When orthorhombic Ba2 Ca1 Sr1 Te4 [Cmmm, #65] is calculated with DFT (r2SCAN), the directionally averaged hole effective mass (harmonic mean) is 0.394 m_e, the highest Γ-point phonon frequency of the simulation cell is 154.2 cm-1 and the excess enthalpy over a mechanical mixture of Cmmm Ba3CaTe4 and Cmmm Sr3CaTe4 is 28.42 meV per atom.
When cubic As1 Li3 Se4 [P-43m, #215] is calculated with DFT (PBEsol), the atomic volume is 23.5 Å^3/atom.
We ran DFT (r2SCAN) on tetragonal As3 Ga4 In1 P2 [I-4m2, #119] and found that its calculated direct band gap is 1.073 eV.
When Cd3SnSe4 [I-42m] is calculated with r2SCAN+SOC, the heat of formation is -0.57 eV atom⁻¹.